DFT results

C49 titanium disilicide by r2SCAN + Boltzmann transport (remark: this method missed its lab check) => λ$_a$ at 295 K, electron mean free path from (ρλ)_a/ρ$_{ph}$,a 13.6 nm, λ$_b$ at 295 K, electron mean free path from (ρλ)_b/ρ$_{ph}$,b 11.5 nm, electron mean free path in the c direction at 295 K, as the ρλ product over the electron-phonon resistivity 14.0 nm, current-weighted electron MFP along a at 295 K 15.0 nm, current-weighted electron mean free path along the b axis at 295 K 12.7 nm, electron mean free path along [001], weighted by contribution to the current, at 295 K 15.1 nm
intermetallic NbAu$_2$ (P6/mmm, no. 191) by r2SCAN + SOC + Boltzmann transport (remark: the same calculation in r2SCAN missed its lab check; the phonons aren't converged; the lattice has imaginary phonons at 295 K in one or more functionals) => λ$_a$ at 295 K, electron mean free path from (ρλ)_a/ρ$_{ph}$,a 11.5 nm, electron mean free path in the c direction at 295 K, as the ρλ product over the electron-phonon resistivity 4.63 nm, current-weighted electron MFP along a at 295 K 11.8 nm, electron mean free path along [001], weighted by contribution to the current, at 295 K 8.50 nm
anti-NiAs-type rhodium monoboride by RPBE + Boltzmann transport (remark: the same calculation in r2SCAN missed its lab check) => λ$_a$ at 295 K, electron mean free path from (ρλ)_a/ρ$_{ph}$,a 23.8 nm, electron mean free path in the c direction at 295 K, as the ρλ product over the electron-phonon resistivity 21.2 nm, current-weighted electron MFP along a at 295 K 25.1 nm, electron mean free path along [001], weighted by contribution to the current, at 295 K 22.0 nm
intermetallic TiRh$_3$ (Pm$\bar{3}$m, no. 221) by r2SCAN + SOC + Boltzmann transport (remark: the same calculation in r2SCAN missed its lab check) => phonon-limited electron mean free path at 295 K, calculated as ρλ divided by the phonon-limited resistivity 5.82 nm, current-weighted electron MFP at 295 K 7.05 nm
B19 RhMo by RPBE + Boltzmann transport (remark: the same calculation in r2SCAN missed its lab check; the phonons aren't converged; the lattice has imaginary phonons at 295 K in one or more functionals) => λ$_a$ at 295 K, electron mean free path from (ρλ)_a/ρ$_{ph}$,a 4.67 nm, λ$_b$ at 295 K, electron mean free path from (ρλ)_b/ρ$_{ph}$,b 4.56 nm, electron mean free path in the c direction at 295 K, as the ρλ product over the electron-phonon resistivity 5.73 nm, current-weighted electron MFP along a at 295 K 5.75 nm, current-weighted electron mean free path along the b axis at 295 K 5.40 nm, electron mean free path along [001], weighted by contribution to the current, at 295 K 6.30 nm
FeB-type hafnium monosilicide by PBEsol + Boltzmann transport (remark: the same calculation in r2SCAN missed its lab check) => λ$_a$ at 295 K, electron mean free path from (ρλ)_a/ρ$_{ph}$,a 17.5 nm, λ$_b$ at 295 K, electron mean free path from (ρλ)_b/ρ$_{ph}$,b 16.8 nm, electron mean free path in the c direction at 295 K, as the ρλ product over the electron-phonon resistivity 18.4 nm, current-weighted electron MFP along a at 295 K 18.5 nm, current-weighted electron mean free path along the b axis at 295 K 18.1 nm, electron mean free path along [001], weighted by contribution to the current, at 295 K 19.5 nm
MgCu2-type LuAl$_2$ by RPBE + Boltzmann transport (remark: the same calculation in r2SCAN missed its lab check) => phonon-limited electron mean free path at 295 K, calculated as ρλ divided by the phonon-limited resistivity 6.06 nm, current-weighted electron MFP at 295 K 7.05 nm
intermetallic LiPtGa$_2$ (Fm$\bar{3}$m, no. 225) by r2SCAN + Boltzmann transport (remark: this method missed its lab check) => phonon-limited electron mean free path at 295 K, calculated as ρλ divided by the phonon-limited resistivity 10.4 nm, current-weighted electron MFP at 295 K 11.0 nm